the reaction RhCp(CO)2* + O* → RhCp(CO)* + CO2* on Rh(111) / harmonic transition-state theory on rev-vdW-DF2 (remark: this method missed its lab check on barriers; an adsorbate's ring lies on the surface, and has nearly left its metal; a lower path, on which other bonds change too, may exist) / log10 of the site-normalized backward rate constant in s⁻¹ at unit coverages, 300 °C: 2.7
reaction IrCp(CO)2* + H* → Ir(CO)2* + CpH* on Ir(100) / harmonic transition-state theory on rev-vdW-DF2 (remark: this method missed its lab check on barriers; the path may rise further; only an estimate, as no saddle converged) / log10 of the site-normalized backward rate constant in s⁻¹ at unit coverages, 300 °C: 3.7